Computed values

Q: What does DFT-PBEsol give for Vac_C[0] (next to 3 Si and 1 Sn) in ordered SnSi₂.₅Ge₂.₅C [P1, no. 1] (supercell size: 28 atoms, reference: pure elements)?
A: The defect formation energy is -1.37 eV.

Task: estimate the DFT-PBEsol result for RuCd₆ [Fm-3m, no. 225].
Answer: highest zone-centre vibration of the computed cell 196.0 cm⁻¹, Poisson's ratio (Hill average) 0.323, longitudinal speed of sound in a polycrystal 3.881 km/s, transverse speed of sound in a polycrystal 1.984 km/s and elastic Debye temperature 243.6 K

Q: What does DFT-PBEsol give for a (100)-oriented Ni₆SnTe₂ surface [I4mm, no. 107] (5.6 Å slab)?
A: The work function is 4.59 eV.

Task: estimate the DFT (r2SCAN) result for InSeO₃F [P2₁/m, no. 11].
Answer: volume 15.0 Å³/atom